Crystal & Symmetry & Functional & Result \\
\hline
Ca$_2$SrSb$_2$ & No. 164 & r²SCAN+rVV10 & hole mass in the heaviest direction 1.83 mₑ; holes' distance to the next band at their edge 0.48 eV; electrons' least distance to the next band, among the states near their edge 0.80 eV; holes' least distance to the next band, among the states near their edge 0.37 eV; distance from the electrons' edge to the other spin's 0.00 eV; distance from the holes' edge to the other spin's 0.00 eV \\
Ga$_4$In$_2$O$_9$ & No. 165 & r2SCAN & hole mass in the heaviest direction 4.64 mₑ; holes' distance to the next band at their edge 0.06 eV; electrons' least distance to the next band, among the states near their edge 1.41 eV; holes' least distance to the next band, among the states near their edge 0.00 eV; distance from the electrons' edge to the other spin's 0.00 eV; distance from the holes' edge to the other spin's 0.00 eV \\
HgPSe2S & P-1 & r²SCAN+rVV10 & hole mass in the heaviest direction 1.58 mₑ; density-of-states mass of the holes 0.88 mₑ; holes' distance to the next band at their edge 0.57 eV; holes' least distance to the next band, among the states near their edge 0.44 eV \\
TaThN$_3$ & No. 62 & r²SCAN+rVV10 & hole mass in the heaviest direction 0.73 mₑ; holes' distance to the next band at their edge 0.02 eV; electrons' least distance to the next band, among the states near their edge 0.14 eV; holes' least distance to the next band, among the states near their edge 0.00 eV; distance from the electrons' edge to the other spin's 0.00 eV; distance from the holes' edge to the other spin's 0.00 eV \\
BeNaAs & No. 194 & r²SCAN+rVV10 & hole mass in the heaviest direction 6.384 mₑ; holes' distance to the next band at their edge 0.00 eV; mean mass of the heavier carrier 0.55 mₑ; contrast between the electrons' and the holes' directions 10.1 \\
PtBaBr$_6$ & No. 216 & r²SCAN+rVV10 & hole mass in the heaviest direction 1.44 mₑ; holes' distance to the next band at their edge 0.00 eV; electrons' least distance to the next band, among the states near their edge 1.30 eV; holes' least distance to the next band, among the states near their edge 0.00 eV; greatest mass of either carrier in any direction 1.44 mₑ; greater of the two carriers' density-of-states masses 5.51 mₑ \\
MnGeTe$_2$ & No. 141 & r²SCAN+rVV10 & hole mass in the heaviest direction 1.05 mₑ; holes' distance to the next band at their edge 0.40 eV; electrons' least distance to the next band, among the states near their edge 0.03 eV; holes' least distance to the next band, among the states near their edge 0.26 eV \\
AlLiP$_2$Se$_6$ & No. 149 & r2SCAN & hole mass in the heaviest direction 2.91 mₑ; holes' distance to the next band at their edge 0.32 eV; electrons' least distance to the next band, among the states near their edge 0.04 eV; holes' least distance to the next band, among the states near their edge 0.19 eV; mean hole mass within the layers in r2SCAN 1.06 mₑ \\